First-principles data

r²SCAN with spin–orbit coupling predicts that electrons in BaCu2SiS4 [I222] has a peak τ-scaled power factor σS²/τ at 300 K under the constraint abs(S) ≥ 100 μV K⁻¹ of 2.9 ×10¹⁰ W/(m K² s) and a peak τ-scaled power factor σS²/τ at 600 K under the constraint abs(S) ≥ 100 μV K⁻¹ of 11 ×10¹⁰ W/(m K² s).
HSE06 with spin–orbit coupling gives hole-type charge carriers in monoclinic AlScO$_{3}$ [#11] a (PF/τ)_max (300 K) of 27 ×10¹⁰ W/(m K² s), a (PF/τ)_max (600 K) of 42 ×10¹⁰ W/(m K² s) and a (PF/τ)_max (900 K) of 46 ×10¹⁰ W/(m K² s).
r²SCAN with spin–orbit coupling gives conduction electrons in monoclinic Sn$_{2}$Zr$_{3}$S$_{8}$ [#12] (remark: The undoped crystal's own electrons and holes change the coefficient by 10 μV/K or more up to 10¹⁸ per cm³ at 600 K and up to 10¹⁹ at 900 K, and the second set's often at heavier doping and lower temperature too. Those values hang on the gap, and on giving electrons and holes the same relaxation time. r2SCAN usually makes a gap too narrow. HSE06 gives these bands a gap of 1.03 eV) a (PF/τ)_max (300 K) of 6.5 ×10¹⁰ W/(m K² s), a (PF/τ)_max (600 K) of 18 ×10¹⁰ W/(m K² s) and a (PF/τ)_max (900 K) of 29 ×10¹⁰ W/(m K² s).
r²SCAN with spin–orbit coupling gives hole-type charge carriers in tetragonal Ba$_{5}$Sb$_{2}$O$_{2}$ [#123] (remark: The undoped crystal's own electrons and holes change the coefficient by 10 μV/K or more up to 10¹⁸ per cm³ at 600 K and up to 10¹⁹ at 900 K, and the second set's often at heavier doping and lower temperature too. Those values hang on the gap, and on giving electrons and holes the same relaxation time. r2SCAN usually makes a gap too narrow. HSE06 gives these bands a gap of 0.68 eV) a (PF/τ)_max (300 K) of 3.0 ×10¹⁰ W/(m K² s), a (PF/τ)_max (600 K) of 9.5 ×10¹⁰ W/(m K² s) and a (PF/τ)_max (900 K) of 17 ×10¹⁰ W/(m K² s).
r²SCAN with spin–orbit coupling gives holes in BiGeF7 [P21] a (PF/τ)_max (300 K) of 6.1 ×10¹⁰ W/(m K² s), a (PF/τ)_max (600 K) of 15 ×10¹⁰ W/(m K² s) and a (PF/τ)_max (900 K) of 21 ×10¹⁰ W/(m K² s).
r²SCAN+U with spin–orbit coupling gives hole-type charge carriers in tetragonal CoAsO$_{4}$ [#109] a (PF/τ)_max (300 K) of 15 ×10¹⁰ W/(m K² s), a (PF/τ)_max (600 K) of 29 ×10¹⁰ W/(m K² s) and a (PF/τ)_max (900 K) of 32 ×10¹⁰ W/(m K² s).
r²SCAN with spin–orbit coupling predicts that hole-type charge carriers in monoclinic TaNdSr$_{2}$O$_{6}$ [#14] (remark: The holes are so heavy that they may hop rather than move in bands, which the calculation assumes) has a (PF/τ)_max (300 K) of 15 ×10¹⁰ W/(m K² s), a (PF/τ)_max (600 K) of 18 ×10¹⁰ W/(m K² s) and a (PF/τ)_max (900 K) of 19 ×10¹⁰ W/(m K² s).
r²SCAN with spin–orbit coupling gives hole-type charge carriers in orthorhombic TlAu$_{3}$Rb$_{2}$ [#51] (remark: The undoped crystal's own electrons and holes change the coefficient by 10 μV/K or more up to 10²⁰ per cm³ at 300 K, up to 10²⁰ at 600 K and up to 10²¹ at 900 K, and the second set's often at heavier doping and lower temperature too. Those values, of which some even have their sign reversed, hang on the overlap, and on giving electrons and holes the same relaxation time. r2SCAN can close a real gap. HSE06 gives these bands no gap) a (PF/τ)_max (300 K) of 0.60 ×10¹⁰ W/(m K² s), a (PF/τ)_max (600 K) of 1.7 ×10¹⁰ W/(m K² s) and a (PF/τ)_max (900 K) of 3.0 ×10¹⁰ W/(m K² s).